Bi3Au3Ba(0001) in P63/m (7.2 Å thin film) was studied in WC, where its calculated band gap equals 0.15 eV.
Within SCAN+rVV10, a Ca substitutional on Ag in Bi2AgO3F in P21/m (on 1 of 4 sublattice sites) is found to have a calculated widest gap near the Fermi level of 1.698 eV and a calculated gap between filled and empty levels of 0.000 eV.
A neutral S antisite on the Ag site in AgMgCsS2 in Cmme (30-atom simulation cell) was studied in r²SCAN, where its net spin moment of the cell equals 1 μB and its largest spin moment on one atom equals 0.301 μB.
Within r2SCAN+SOC, a Hf substitutional on Ti (next to 3 Al, 12 Mn and 1 Ti) in AlMn8Ti3 in P3m1 (on 1 of 9 sublattice sites) is found to have a density of states within about 0.4 eV of the Fermi level of 1.054 states/eV per atom.
A Ru substitutional on Mn in PtMn3 in Pm-3m (with 4.17% ruthenium) was studied in r²SCAN (remark: doubtful: the cells may be in different spin or electronic states, so their differences needn't come from the stated change), where its net spin moment of the cell equals 77.94 μB.
Within r²SCAN, a neutral Li monovacancy (6-fold site) in CrLi2Cl4 in C2/c (28-atom simulation cell) (remark: not the ground state) is found to have a net spin moment of the cell of 15 μB and a largest spin moment on one atom of 3.580 μB.
Within MACE-MPA-0 (machine-learned potential), Pd5AuInSb in Amm2 is found to have a volume of 17.0 Å³ per atom.
AgCoHf4(110) in P4/mmm (4.5 Å thin film) was studied in mBEEF (remark: doubtful: it includes the strain energy of another functional's geometry), where its surface energy equals 1.83 J/m².
Within r²SCAN, HgS in Cm is found to have a calculated band gap of 0.00 eV. When HgS (P3121) is measured, the band gap is 2.0 eV (red form).
Within r²SCAN, CuAu2(100) in Pnma (8.3 Å thin film) is found to have a density of states within about 0.2 eV of the Fermi level of 0.304 states/eV per atom.
Cu5Ag2(11-20) in R-3m (6.7 Å thin film) was studied in GGA-PBEsol, where its work function equals 4.42 eV.
AuAg7Ca2P4 in Pm was studied in r²SCAN, where its formation energy equals -0.34 eV per atom.